With HSE06, we obtain for CsRb$_2$CrF$_6$ (Fm-3m, No. 225) (remark: doubtful: the cell and its end members may not have kept one structure) an energy of mixing from Rb3CrF6 and Cs3CrF6 in the Fm-3m structure of 41.28 meV/atom.

With r2SCAN, we obtain for Cs2RbCrF6 (Fm-3m) (remark: doubtful: the cell and its end members may not have kept one structure) an energy of mixing from Rb3CrF6 and Cs3CrF6 in the Fm-3m structure of -35.42 meV/atom.